First-principles data

trigonal CGeSi6 (P3m1, trigonal) was studied in DFT-PBE, where its volume per atom equals 18 A^3/atom. Within DFT-r2SCAN, Bi substituting for Cd in defect chalcopyrite CdAl2Se4 (I-4) (1 in 5) is found to have a lattice constant a of 5.983 angstrom, a length of lattice vector c of 10.47 angstrom, a ⟨d_NN⟩ (dopant site, 4-fold coordination) of 2.888 angstrom and a volume change per atom of 2.784 %.